First-principles data

r²SCAN predicts that diffusion of arsenic in bulk rhodium (remark: this method missed its lab check) has an energy of the substitutional As above the most stable state of As there of 0.00 eV and an energy of the pair of substitutional As and a vacancy on Rh sites above the most stable state of As there of 1.42 eV.